amorphous InGaZnO4 (cooled at 270 K/ps), O atom (bonded to 2 In and 1 Ga; 2.55 Å from the defect) at an O vacancy holding one H (charge +1; as H on metal; the missing O was bonded to 2 In and 2 Ga; nearest metals Ga at 1.9 Å, In at 2.2 Å, Ga at 2.6 Å, In at 2.8 Å and In at 3.5 Å) by LAK on r2SCAN geometries (remark: such values missed their lab check; a learned potential made the glass) => C_Q(¹⁷O) 4.44 MHz